NbS2F2 in P-1 was studied in LDA (remark: doubtful: it includes the strain energy of another functional's geometry), where its ΔEf equals -2.01 eV atom⁻¹.
Within r2SCAN, Fe6Co5NiPt2 in Amm2 is found to have a ΔEf of -0.14 eV atom⁻¹.
Within vdW-DF, C2GeSnTi4 in P-6m2, #187 (remark: doubtful: it includes the strain energy of another functional's geometry) is found to have a ΔEf of -0.76 eV atom⁻¹.
Within OFR2, O10Sb3Sn2 in C2/m, #12 (remark: doubtful: it includes the strain energy of another functional's geometry) is found to have a ΔEf of -1.41 eV atom⁻¹.